Simulation summary

At the rev-vdW-DF2 level, an ordered monolayer of the phosphonic acid C11H25O4P (R-PO(OH)2 → RPO3H* + H*, R = 11-hydroxyundecyl, H* on a surface anion) on bare GaN(10-10) (3.04 molecules per nm², 1 per cell) (remark: protons moved, so the layer isn't quite the equation's product) shows a n(gauche) for the tail bonds of 0 per cell, an average number of bonds to the surface of 2 per molecule and an average O(molecule)–Ga(surface) bond distance of 1.85 Å.
According to PW6B95-D3(BJ)//ωB97X-D3(BJ), the reactant complex of the gas-phase protolysis Mo(N(CH3)2)4 + HCOOH → Mo(N(CH3)2)3(HCOO) + HN(CH3)2 (singlet) (remark: not checked against measurements) has a relative enthalpy at 298 K (vs. separated reactants) of -35.5 kJ/mol.
At the RPBE on r²SCAN geometries level, the recoil ejection of Cl from the surface of (1̄11) surface of monoclinic HfO₂, originally clean, then dosed with 0.8 HCl per nm² (PKA: outermost Cl with 3 Cl–Hf bonds to the surface, direction: outward normal, cell: 1.31 nm², temperature: 0 K) (remark: not checked against measurements) shows an unrelaxed removal energy of neutral Cl (all atoms fixed) of 5.02 eV.
At the r²SCAN+rVV10 level, a loss peak (mostly the bend of OH bonded to Hf and Si) in the infrared difference spectrum (after less before, reacting groups only, field normal to the surface, 20 cm-1 line width) of the step O-HfBr3* + H → O-HfBr2* + HBr (earlier: HfBr4 binds at O-H and loses Br as HBr) on alpha-cristobalite SiO₂ (101) surface carrying 4.9 × 10¹⁴ single silanols/cm² (A_cell = 1.6 nm²) (remark: such values missed their lab check in r2SCAN+rVV10; the product may have lower forms) shows an ω_harm of 1150 cm⁻¹.